Simulation summary

We ran r2SCAN with semicore states on an O atom (bonded to 2 In and 1 Zn at 1.91 to 2.19 Å) in low-density non-crystalline InGaZnO4 (mass density 5.53 g/cm³) (pristine, quenched model 6) (remark: such values missed their lab check; a learned potential made the glass; the sign means little, as η is near 1) and found that its ¹⁷O C_Q is 2.00 MHz.